First-principles data

crystal, system, method, remark, result
"methylated amorphous SiO2 (a model of SiOCH), with 2.8 Si-CH3 and 1.4 OH per nm², carrying the product of O-H* + Ru(dmpd)2 → O-Ru(dmpd)* + Hdmpd", "H2 adsorbed, 1.45 nm² surface unit cell", r2SCAN+rVV10, one patch of a glass that a learned potential made; the precursor's own reaction is doubtful; the slab may have a lower form, minimum H(molecule)–Ru(surface) distance 1.77 angstrom; maximum H–H bond elongation in the adsorbed molecule relative to the free molecule 13 %; Q_Bader(adsorbate) -0.02 e
bare (110) face of tungsten, "reaction MoCl5 → MoCl4* + Cl* at a full inhibitor layer of aniline (bound by aniline → C6H6N* + ½ H2; 2.7 per nm²), 1.48 nm² surface unit cell", rev-vdW-DF2//r2SCAN+rVV10, "not checked against measurements; its electronic state is in doubt; other bonds change too; the inhibitors move aside, over an unknown barrier", adsorbed-product state energy with respect to the isolated reactants -3.26 eV